{"compound": "Mg2Zn2S3Se", "space_group": "P3m1", "system": "(11-20) surface, 3.9 Å film", "method": "r2SCAN", "E_vac − E_CBM [eV]": 2.89}